DFT results

r²SCAN with HSE06 band edges run on Sr2ZnS3 (space group #62), S self-interstitial finished: FWHM at room temperature of the luminescence from hole capture by a centre of charge -2 = 0.52 eV
r²SCAN run on Co2FeAl (space group Fm-3m), neutral Fe vacancy, Fe-rich (remark: ends as Co on Fe's site beside a vacancy of Co) finished: formation energy before relaxation = 3.83 eV, total magnetic moment change ΔM = -1.5 μ_B
r²SCAN with HSE06 band edges run on Bi10O12(SeO4)3 (space group #5), N substitutional on O, 4c lattice site at (0.17, 0.74, 0.97) in reduced coordinates finished: PL FWHM (300 K, electron capture, initial charge 0) = 0.55 eV
HSE06 run on Cs3PuO4(OH)2·3H2O (space group C2/c), (11-1) surface, ending in H over 2 Cs, from the bulk band edges finished: ionisation energy = 5.79 eV